CoCuAl(110) slab (space group F-43m), film thickness 5.8 Å / GGA-PBEsol / surface energy σ 1.5 J/m^2
TiPtSi (space group F-43m), neutral Pt vacancy, 24-atom cell, μi = μi(pure element) / GGA-PBE / defect formation enthalpy ΔHf 3.3 eV
zinc-blende indium phosphide(110) slab, film thickness 14.5 Å / PBE0@PBE / calculated Eg^dir 2.315 eV; vs lab value: bulk InP (sphalerite, F-43m): band gap 1.35 eV (at Γ)
V2MoO8 (space group Cm), free-standing 2D crystal, thickness of 2 layers / B3LYP (remark: doubtful) / E_vac − E_CBM 7.5 eV